- tetragonal Ti₂Fe in I4/mmm, (1 0 1) surface, thickness t = 8.4 Å: r2SCAN WF 3.2 eV